crystal; symmetry; functional; ΔEf [eV/atom]
Mn2FeGeN; #123; DFT-r2SCAN; -0.26
CsKBeH4; #63; DFT-r2SCAN; -0.33
Ba4CaAl5Sn; P-6m2; DFT-r2SCAN; -0.44
RaWF6; #12; r2SCAN+U; -3.32